With HISS, we obtain for In<sub>2</sub>GaP<sub>2</sub>Sb(100) [#119] (6.3 Å thick layer) an electron affinity of 4.58 eV.

With HSE06, we obtain for RbCu<sub>2</sub>I<sub>3</sub>(001) [#62] (16.6 Å thick layer) an electron affinity of 2.50 eV.